DFT results

| compound | space group | case | method | calculated energy band gap [eV] | lab value |
|---|---|---|---|---|---|
| alpha-Sn | Fd-3m | -3% [110] uniaxial strain, lateral dimensions fixed | WC | 0.00 | unstrained Sn (α, Fd-3m): band gap = 0.0 eV (0 K) |